Calculated properties

Crystal, Symmetry, experimental value, Theory, Superconducting temperature by anisotropic Eliashberg theory [K]
PrMo2Si2C, P4/mmm, -, anisotropic Eliashberg theory in PBEsol, 6.2
YRhGa, Pnma, -, anisotropic Eliashberg theory in PBEsol, 1.3
delta-TiN, -, "superconducting temperature = 5.8 K (B1 (NaCl), maximum reported, may be off-stoichiometric)", anisotropic Eliashberg theory in PBEsol, 9.1
Zr2Nb2C3, C2/m, -, anisotropic Eliashberg theory in PBEsol, 0.0
TiAl3-type NbGa3, -, -, anisotropic Eliashberg theory in PBEsol, 0.0
LaPt3Si, P4mm, superconducting temperature = 0.6 K, anisotropic Eliashberg theory in PBEsol, 1.2
Sr3Mg6In5, Immm, -, anisotropic Eliashberg theory in PBEsol, 0.6
Hf3Os, I-42m, -, anisotropic Eliashberg theory in PBEsol, 7.5
Ta4N5, I4/m, -, anisotropic Eliashberg theory in PBEsol, 5.3
In2Ga, I4/mcm, -, anisotropic Eliashberg theory in PBEsol, 4.2
Ba3ZnGa, Cmcm, -, anisotropic Eliashberg theory in PBEsol, 0.0
Sc3S4, Cmmm, -, anisotropic Eliashberg theory in PBEsol, 0.0
AgCd5, Cm, -, anisotropic Eliashberg theory in PBEsol, 0.0
Pt7InGe2, I4/mmm, -, anisotropic Eliashberg theory in PBEsol, 0.0
Bi3Te4, R-3m, -, anisotropic Eliashberg theory in PBEsol, 1.6